Calculated properties

Formula & Space group & Theory & Remark & Result \\
\hline
Cd4Mg3S2Se5 & R3m & PBEsol+D3 & doubtful: the gap is so narrow that the bands may be crossed or inverted & calculated band gap 0.07 eV \\
Mg2Zn6SeSTe6 & Cm & DFT-HSE06 & - & theoretical density 4.906 g/cm3; mean NN distance 2.570 Å; a-axis lattice constant 28.05 Å; unit-cell edge length b 4.294 Å; c 7.433 Å; conventional-cell β 95.04 degrees \\